Simulation summary

At the GFN1-xTB (tight binding) level, monoclinic ordered TiPtS1.5Se2.5 [Pm] shows a density of states N(E) averaged over approximately E_F ± 0.4 eV of 0.986 states/eV per atom.

At the LDA level, a Zn dopant on a Si site (Zn_Si) in trigonal TaSi2 (tantalum disilicide) [P3112] (1 in 18) shows a density of states N(E) averaged over approximately E_F ± 0.4 eV of 0.281 states/eV per atom.